LDA gives Ga4PSb3 (space group P3m1) a near-Fermi-level density of states (DOS, window half-width ≈ 0.2 eV) of 0.054 states/eV per atom. HSE06 predicts that rhombohedral Hf-Li-Cu-Zn compound HfLi<sub>3</sub>CuZn (space group R3m) has a near-Fermi-level density of states (DOS, window half-width ≈ 0.2 eV) of 0.165 states/eV per atom. HSE12 predicts that trigonal Ga<sub>4</sub>N<sub>3</sub>As (space group P3m1) (+1.5% biaxial strain in the (10-10) plane) has a near-Fermi-level density of states (DOS, window half-width ≈ 0.2 eV) of 0.049 states/eV per atom. HSE06 predicts that rhombohedral Y-Pd-Zn-Al compound Y<sub>4</sub>PdZn<sub>2</sub>Al (space group R-3m) has a near-Fermi-level density of states (DOS, window half-width ≈ 0.2 eV) of 0.521 states/eV per atom.